First-principles data

Li2ZnSiS4 [I-4] by DFT (r2SCAN) → V/N 19.4 Å³ per atom
K3CuO2 [Ibam] by hybrid DFT (HSE06) → V/N 20.3 Å³ per atom